Simulation summary

A (100)-oriented surface of orthorhombic AlGdO3 (thickness t = 8.0 Å) was studied in r2SCAN, where its net spin moment equals 1.4 μB per atom.
Within r2SCAN, the (001) surface of MnAu2Sn6 [Immm] (21.4 Å film) is found to have a net spin moment of 0.3 μB per atom.